formula	space group	system	method	remark	result
monoclinic Co5 Fe2(100) surface	C2/m, no. 12	7.9 Å film	LDA	-	mean density of states in a window of roughly ±0.2 eV centred on EF 1.325 states/eV per atom; near-EF spin polarization -71.27 %; maximum spin magnetic moment on a single atom 2.951 μB
W3Ge2Si4	C2/m	(100) surface, 5.9 Å film	LDA	-	mean density of states in a window of roughly ±0.2 eV centred on EF 0.444 states/eV per atom
fluorite-type CoSi2(111) surface	Fm-3m, no. 225	18.4 Å film	RPBE	-	mean density of states in a window of roughly ±0.2 eV centred on EF 0.475 states/eV per atom
HfRh3	Pm-3m	(111) surface, 6.8 Å film	RPBE	-	mean density of states in a window of roughly ±0.2 eV centred on EF 1.154 states/eV per atom
B27-TiB(001) surface	-	9.1 Å film	PBE	-	mean density of states in a window of roughly ±0.2 eV centred on EF 0.726 states/eV per atom
TlSe	P63/mmc	(10-10) surface, 9.0 Å film	PBE+D3(BJ)	-	mean density of states in a window of roughly ±0.2 eV centred on EF 0.545 states/eV per atom
orthorhombic ordered Hf0.25Ti0.75	Imm2, no. 44	-	RPBE	-	mean density of states in a window of roughly ±0.2 eV centred on EF 1.033 states/eV per atom; mean magnitude of the group velocity on the Fermi surface 2.683 10⁵ m/s
TiTaAl4	Amm2	(010) surface, 9.7 Å film	PBE	-	mean density of states in a window of roughly ±0.2 eV centred on EF 0.531 states/eV per atom
monoclinic Ag1 Al5 Cu4(010) surface	Cm, no. 8	8.2 Å film	PBEsol+D3(BJ)	-	mean density of states in a window of roughly ±0.2 eV centred on EF 0.335 states/eV per atom
monoclinic C1 Ge3 Si4(010) surface	Cm, no. 8	9.2 Å film	r²SCAN+D3(BJ)-ATM	-	mean density of states in a window of roughly ±0.2 eV centred on EF 0.216 states/eV per atom
monoclinic Nb1 S6 W2	Cm, no. 8	freestanding sheet, 1 layer	rVV10	-	mean density of states in a window of roughly ±0.2 eV centred on EF 0.353 states/eV per atom
rhombohedral Co2 Ge1 La1	R-3m, no. 166	-	r²SCAN	doubtful	mean density of states in a window of roughly ±0.2 eV centred on EF 0.748 states/eV per atom
PdTe2	P-3m1	(10-10) surface, 7.0 Å film	PBEsol	-	mean density of states in a window of roughly ±0.2 eV centred on EF 0.249 states/eV per atom
trigonal Co2 Ni1 Si6(11-20) surface	P-3m1, no. 164	3.8 Å film	PBEsol	-	mean density of states in a window of roughly ±0.2 eV centred on EF 0.521 states/eV per atom
cubic Li1 Mg2 Pt1(110) surface	Fm-3m, no. 225	4.5 Å film	PBEsol	-	mean density of states in a window of roughly ±0.2 eV centred on EF 0.545 states/eV per atom
monoclinic Al1 Pb1	C2/m, no. 12	-	PBE	-	mean density of states in a window of roughly ±0.2 eV centred on EF 0.437 states/eV per atom; mean magnitude of the group velocity on the Fermi surface 11.27 10⁵ m/s